* PdSe2 (Pa-3), Zn substituting for Pd, 1 in 8: HSE06 substitutional energy -0.21 eV
* Co2P2O7 (C2/m): HSE06 (remark: doubtful: it includes the strain energy of another functional's geometry) formation energy -2.19 eV/atom